* Al substituting for Si at the Σ9 (221)[1-10] symmetric tilt grain boundary in fluorite CoSi2, one solute atom per 1.27 nm²: DFT (PBEsol) (remark: not checked against measurements) Rice-Wang change in the work of separation per solute atom (negative if embrittling) (solute at its most stable site on either fracture surface) 0.27 eV
* reduced-density amorphous SiO$_{2}$, reaction Si-O + H2O → Si-OH + H-O of one molecule with one Si-O bond, at one 1.61 Å bond picked as typical, with the attacked Si bonded to 4 O, and the leaving O to 2 Si at an angle of 146° to the bond: r2SCAN on r2SCAN+rVV10 geometries (remark: not checked against measurements; the glass is a bond-switching model) energy of the molecule beside the bond before it reacts (relative to the free gas and the empty glass) -0.26 eV
* a-HfO$_{2}$ (6.7 OH/nm²), reaction O-H* + HfCp2Cl2 → O-Hf(C5H5)2Cl* + HCl (HfCp2Cl2 = dichlorobis(cyclopentadienyl)hafnium) at a full inhibitor layer of bis(dimethylamino)dimethylsilane (bound by SiMe2(NMe2)2 + H* → SiC4H12N* + C2H7N; 1.7 per nm²), less one molecule per cell,, 1.19 nm² cell, gas at 10 Pa: transition-state theory on rev-vdW-DF2//r2SCAN+rVV10 (remark: not checked against measurements; from a constrained structure, not a true saddle; one patch of a glass that a learned potential made; with estimated vibrations) Arrhenius activation energy of the reaction from the adsorbed state (250 °C) 1.43 eV, log10 of the rate constant of the reaction from the adsorbed state in s⁻¹ (250 °C) -0.3, log10 of the reaction probability per collision (250 °C) -7.7
* reaction CF$_{3}$COF(g) + e⁻ → CF$_{2}$CFO⁺(g) + F(g) + 2e⁻, parent molecule: trifluoroacetyl fluoride: PBE0-D3(BJ)//ωB97X-D3(BJ) thermochemical threshold energy at 0 K 14.42 eV